{"compound": "NiPd3Be4", "space_group": "P4/mmm, no. 123", "method": "r²SCAN", "magnetic moment [μ_B/atom]": 0.00}
{"compound": "TiOI2", "space_group": "Cmc21, no. 36", "method": "HSE06", "calculated band gap [eV]": 2.82}
{"compound": "KSiON", "space_group": "Cmce, no. 64", "system": "(0 1 0) surface", "method": "r²SCAN", "non-dissociative H2 adsorption energy with the r2SCAN functional [eV]": -0.09}
{"compound": "Li3Cd20VSe24", "space_group": "R3, no. 146", "method": "r²SCAN+rVV10", "E_form [eV per atom]": -0.74}